the aqueous equilibrium [Pt(NH3)(H2O)3]²⁺ + NH3 ⇌ [Pt(NH3)2(H2O)2]²⁺ + H2O by ωB97M-V/C-PCM//B3LYP-D4 with no outer waters (remark: the same calculation in ωB97M-V/SMD missed its lab check) -> log10 of the binding constant at 25 °C 16.7